DFT results

- tetragonal intermetallic NbAl3 (I4/mmm), migration of the N interstitial, at the highest saddle for diffusion in three dimensions, N next to 3 Al and 1 Nb: DFT-r2SCAN shortest N-Al interatomic distance 1.77 Å, shortest N-Nb interatomic distance 2.12 Å, N offset from the nearest ideal Al position 1.44 Å, jump length λ of the nitrogen atom 1.72 Å
- GaN (gallium nitride), F–B complex (F_i–B_Ga), charge 0, C1 but nearly Cs symmetry, local vibrational mode: the 5th highest of 7, in a phonon gap: DFT-r2SCAN (remark: its lab check passed, but had no case like this) Δω_harm (¹¹B→¹⁰B at defect B) 3.6 cm⁻¹